- TiVN (P4/mmm): HSE06 computed band gap 0.00 eV
- tetragonal Cl1 In1 O3 Sr2 (P4/nmm, #129): PBEsol mean electron effective mass 0.34 m_e
- monoclinic AgTaNb2W4 intermetallic (C2/m, #12): r²SCAN density of states within about 0.2 eV of the Fermi level 0.739 states/eV per atom
- orthorhombic Au2 Cs4 P1 Sb1 (Amm2, #38): r²SCAN mean distance from P to its 2 nearest neighbours 2.378 Å
- stannite-type Cu2CdSnSe4, +4.5% uniaxial strain along [001], other dimensions held: r²SCAN lowest optical phonon at the zone centre (negative if imaginary) 53.01 cm⁻¹
- trigonal strontium molybdenum fluoride (SrMoF6) (P312, #149): r²SCAN (remark: doubtful: two programs disagree under PBEsol) lowest optical phonon at the zone centre (negative if imaginary) -50.87 cm⁻¹
- tetragonal Bi1 Sb1 Tl2 (I-42d, #122): PBEsol density of states within about 0.2 eV of the Fermi level 0.186 states/eV per atom
- tetragonal Ni2AuCu intermetallic (P4/mmm, #123): r²SCAN lattice constant a 3.683 Å, lattice constant c 3.686 Å, density 12.55 g/cm³, mean distance to the nearest neighbour 2.604 Å
- trigonal beryllium lead sulfide (Be2PbS3) (P-3m1, #164): r2SCAN+D3(BJ) formation energy -0.55 eV/atom
- monoclinic Ga2 S1 Se2 (Cm, #8): PBEsol bulk modulus 34 GPa
- monoclinic strontium yttrium bismuth oxide (Sr2YBiO6) (C2/m, #12): HSE06 (remark: doubtful: it includes the strain energy of another functional's geometry) formation energy -2.51 eV/atom
- tetragonal Ag1 F4 Sb1 (P4/mmm, #123): PBEsol+D4 mean electron effective mass 0.48 m_e